With r2SCAN, we obtain for Be3SiB2 (space group Pn-3m) a density of 2.49 g/cm3, an energy of cohesion of 4.76 eV per atom and a DOS(E$_F$) of 0.055 per eV per atom.
Calculations on SrCo2GeO6 (space group Pnma) with r²SCAN+U yield a density of 6.02 g/cm3.
With r2SCAN, we obtain for neodymium yttrium scandium oxide (NdYSc$_2$O$_6$) (space group R3) a density of 5.33 g/cm3 and a ΔE vs. competing phases of 42 meV per atom.
With rev-vdW-DF2, we obtain for (CH$_3$Cl)$_2$(Cl$_2$) (space group P2$_1$/c) a density of 1.53 g/cm3 and a ΔE vs. competing phases of 173 meV per atom.
Calculations on Bi2Pa2NpHfO12 (space group C2/m) with HSE06 yield a density of 10.52 g/cm3 and a ΔE vs. competing phases of 31 meV per atom.
Calculations on ZnAl2TaS6 (space group P2/m) with r²SCAN+rVV10 yield a density of 4.45 g/cm3, a ΔE vs. competing phases of 26 meV per atom, an energy of cohesion of 4.79 eV per atom and a DOS(E$_F$) of 0.09 per eV per atom.
With r²SCAN+U, we obtain for Na$_2$Mn$_3$SiO$_6$ (space group P31m) a density of 3.57 g/cm3 and a ΔE vs. competing phases of 21 meV per atom.
With r²SCAN+rVV10, we obtain for barium magnesium selenide (Ba$_2$MgSe$_4$) (space group C222) a density of 4.89 g/cm3, a ΔE vs. competing phases of 166 meV per atom, an energy of cohesion of 4.09 eV per atom and a DOS(E$_F$) of 0.12 per eV per atom.